Simulation summary

[transition-state theory on HSE06-D3(BJ)//r2SCAN+rVV10] amorphous Al2O3 with 7.2 OH per nm², reaction OH* + APTES → C9H22NO3Si* + H2O (APTES = (3-aminopropyl)triethoxysilane), 1.11 nm² cell, gas at 10 Pa (remark: r2SCAN+rVV10 missed its lab check on sticking probabilities; a lower path may exist; crowded by its periodic images; one patch of a glass that a learned potential made; the slab has a lower form; with estimated vibrations): log10[k(250 °C)/s⁻¹] for the adsorbed precursor state reacting = -2.6
[transition-state theory on rev-vdW-DF2//r2SCAN+rVV10] bare ruthenium(0001), reaction SiMe3Cl → SiC2H6* + CH3* + Cl* (SiMe3Cl = chlorotrimethylsilane), 1.01 nm² cell, gas at 10 Pa (remark: this method missed its lab check on sticking probabilities; with estimated vibrations): log10[k(250 °C)/s⁻¹] for the adsorbed precursor state reacting = 6.3
[transition-state theory on rev-vdW-DF2//r2SCAN+rVV10] amorphous HfO2 with 6.7 OH per nm², reaction O-[C6H11]* + Ru(EtCp)2 → O-Ru(EtCp)* + [C6H11]EtCp (Ru(EtCp)2 = bis(ethylcyclopentadienyl)ruthenium) at a full inhibitor layer of 3-hexyne (bound by hexyne + H* → C6H11*; 2.5 per nm²), 1.19 nm² cell, gas at 10 Pa (remark: not checked against measurements; an unconfirmed saddle; one patch of a glass that a learned potential made; with estimated vibrations): log10[k(250 °C)/s⁻¹] for the adsorbed precursor state reacting = -22.4
[transition-state theory on rev-vdW-DF2//r2SCAN+rVV10] bare cobalt(0001), reaction Ru(dmbd)(CO)3 → Ru(dmbd)(CO)2* + CO* (Ru(dmbd)(CO)3 = tricarbonyl(2,3-dimethylbutadiene)ruthenium), 0.84 nm² cell, gas at 10 Pa (remark: this method missed its lab check on sticking probabilities): log10[k(250 °C)/s⁻¹] for the adsorbed precursor state reacting = 12.4
[transition-state theory on rev-vdW-DF2//r2SCAN+rVV10] bare molybdenum(110), reaction Et2S → C2H5S* + C2H5* (Et2S = diethyl sulfide), 1.12 nm² cell, gas at 10 Pa (remark: this method missed its lab check on sticking probabilities; with estimated vibrations): log10[k(250 °C)/s⁻¹] for the adsorbed precursor state reacting = 6.5
[transition-state theory on rev-vdW-DF2//r2SCAN+rVV10] amorphous Si3N4 with 4.3 NH2 and 4.3 NH per 100 Å² of surface, reaction [C4H10N]H* + Hf(NMe2)4 → [C4H10N]Hf(NMe2)3* + HNMe2 (Hf(NMe2)4 = tetrakis(dimethylamido)hafnium) at a full inhibitor layer of butylamine (bound by BuNH2 → C4H11N*; 1.7 per nm²), 1.16 nm² cell, gas at 10 Pa (remark: not checked against measurements; an unconfirmed saddle; its edge-sharing tetrahedra may be unusually reactive; one patch of a glass that a learned potential made; other bonds change too; the slab has a lower form; with estimated vibrations): log10[k(250 °C)/s⁻¹] for the adsorbed precursor state reacting = 6.3
[transition-state theory on optB88-vdW//r2SCAN+rVV10] amorphous SiO2 film surface with an areal OH density of 4.1/nm², reaction O-H* + Si(OH)(OtBu)3 → O-Si(OtBu)3* + H2O (Si(OH)(OtBu)3 = tris(tert-butoxy)(hydroxy)silane), 1.45 nm² cell, gas at 10 Pa (remark: r2SCAN+rVV10 missed its lab check on sticking probabilities; one patch of a glass that a learned potential made; the slab has a lower form; with estimated vibrations): log10[k(250 °C)/s⁻¹] for the adsorbed precursor state reacting = -3.7
[transition-state theory on ωB97M-V//r2SCAN+rVV10] Si0.5Ge0.5(100)-(2×1), with one H on each dimer atom, reaction Ge-H* + PH3 → Ge-PH2* + H2, 1.22 nm² cell, gas at 10 Pa (remark: r2SCAN+rVV10 missed its lab check on sticking probabilities; one random arrangement of the alloy; with estimated vibrations): log10[k(250 °C)/s⁻¹] for the adsorbed precursor state reacting = -13.2
[transition-state theory on rev-vdW-DF2//r2SCAN+rVV10] native oxide of molybdenum, modeled as amorphous MoO3 with 4.1 OH per nm², reaction O-H* + MoCl5 → O-MoCl4* + HCl at a full inhibitor layer of ethanol (bound by EtOH + OH* → C2H5O* + H2O; 3.4 per nm²), 1.46 nm² cell, gas at 10 Pa (remark: not checked against measurements; from a constrained structure, not a true saddle; one patch of a glass that a learned potential made; the products lie above the transition state; with estimated vibrations): log10[k(400 °C)/s⁻¹] for the adsorbed precursor state reacting = 6.0
[transition-state theory on HSE06-D3(BJ)//r2SCAN+rVV10] Cl-terminated Si(100)-(2×1), one Cl per surface dimer atom, reaction B2H6 → B2H5* + H* (opening one of the surface's Si-Si bonds), 1.18 nm² cell, gas at 10 Pa (remark: r2SCAN+rVV10 missed its lab check on sticking probabilities; with estimated vibrations): log10[k(250 °C)/s⁻¹] for the adsorbed precursor state reacting = -12.0
[transition-state theory on optB88-vdW//r2SCAN+rVV10] amorphous WO3 with 4.1 OH/nm² (model of the native oxide on W), reaction O-[C4H13NSi]* + HfCl4 → O-HfCl3* + [C4H13NSi]Cl at a full inhibitor layer of bis(dimethylamino)dimethylsilane (bound by SiMe2(NMe2)2 + 2 H* → SiC4H13N* + C2H7N; 2.0 per nm²), less one molecule per cell,, 1.46 nm² cell, gas at 10 Pa (remark: not checked against measurements; an upper limit; one patch of a glass that a learned potential made; the product isn't quite the equation's; with estimated vibrations): log10[k(250 °C)/s⁻¹] for the adsorbed precursor state reacting = -18.7
[transition-state theory on rev-vdW-DF2//r2SCAN+rVV10] bare tungsten(110), reaction [C4H7O]* + Ru(EtCp)2 → EtCp* + [C4H7O]Ru(EtCp)* (Ru(EtCp)2 = bis(ethylcyclopentadienyl)ruthenium) at a full inhibitor layer of butanal (bound by butanal → C4H7O* + ½ H2; 4.0 per nm²), 1.48 nm² cell, gas at 10 Pa (remark: not checked against measurements; from a constrained structure, not a true saddle; with estimated vibrations): log10[k(250 °C)/s⁻¹] for the adsorbed precursor state reacting = -39.6